Simulation summary

According to r2SCAN meta-GGA, GaN5NaScZr2 in R3m has an E_form of -1.5 eV atom⁻¹.
At the r²SCAN+rVV10 level, Co2FeSe3 in R-3c shows an E_form of -0.2 eV atom⁻¹.
According to r²SCAN+U, Fe3VO6 in Ibca has a computed smallest direct gap of 1.00 eV.
According to r2SCAN meta-GGA, BH3Mg in Pnma has a volume per atom of 9 A^3/atom.
At the r2SCAN meta-GGA level, CCa3Mn in Pmmm shows a volume per atom of 28 A^3/atom.
According to r2SCAN meta-GGA, AuF6GaSi in P-1 has a volume per atom of 14 A^3/atom.
At the r2SCAN meta-GGA level, AlSnF7 in Cmcm shows a mass loss as F2 in the first decomposition step of 6.8 %.
According to HSE06 hybrid DFT, CsNa3S10 in P21/c has a magnetic moment per atom of 0.0 μ_B/atom.
At the r2SCAN meta-GGA level, AuMg(114) in I41/amd shows an E_vac − EF of 3.9 eV.
According to r2SCAN meta-GGA, Zn2InAsN4 in I-4 has a modulus of elasticity in shear of 78 GPa and a modulus of elasticity in tension of 201 GPa.
According to r2SCAN meta-GGA, Fe2Nb in Fd-3m has a modulus of elasticity in shear of 90 GPa and a modulus of elasticity in tension of 231 GPa.
At the r2SCAN meta-GGA level, ZnMo2O7 in P-1 shows a magnetic moment per atom of 0.0 μ_B/atom.
According to r2SCAN meta-GGA, Cu2InLaO5 in Pnma has a volume per atom of 12 A^3/atom.
At the r2SCAN meta-GGA level, AlBaNi2 in Pnma shows an E_form of -0.1 eV atom⁻¹.
At the r²SCAN+U level, Mg2Mo3Na3O8 in I213 shows a computed smallest direct gap of 2.89 eV.
Experiment gives LaF3 (phase not stated) a bulk modulus of 160.5 GPa (high-pressure phase). At the r2SCAN meta-GGA level, lanthanum(III) fluoride (LaF3) in P63/mmc shows a bulk elastic modulus of 122 GPa.
At the r2SCAN meta-GGA level, Cu3InO6 in Cm (remark: the magnetic order is undecided) shows a largest atom-resolved magnetic moment of 0.59 μB, a magnetic polarization J of 0.13 T, an absolute spin polarisation at the Fermi level of 10 % and an energy of the lowest non-ferromagnetic order relative to the ferromagnetic state of -8 meV per magnetic atom.
According to r2SCAN meta-GGA, FO4Sr2V in P21/c has a volume per atom of 15 A^3/atom.
According to r²SCAN+rVV10, SiSe in C2 has a magnetic moment per atom of 0.0 μ_B/atom.
At the r2SCAN meta-GGA level, MgNTi3 in Pm-3m shows a modulus of elasticity in shear of 86 GPa and a modulus of elasticity in tension of 216 GPa.
According to r2SCAN meta-GGA, AlInMgS6Si in P31 has a magnetic moment per atom of 0.0 μ_B/atom.
According to r²SCAN+DMFT at 600 K, paramagnetic, MnMo3N2 in Imm2 (double counting: following, bands: r2scan, kelvin: 600) has a band gap of the paramagnetic state from DMFT of 0.0 eV, a DMFT persistent local moment of 2.26 μB and an instantaneous on-site magnetic moment m_inst (DMFT) of 2.88 μB.
According to r²SCAN+rVV10, AgBr4F24NaNb4(1-10) in P-1 (remark: perhaps lowered by a distortion) has a surface energy σ of 0.3 J m-2.
According to r2SCAN meta-GGA, V2SiO4 in Fddd has a magnetic moment per atom of 0.0 μ_B/atom.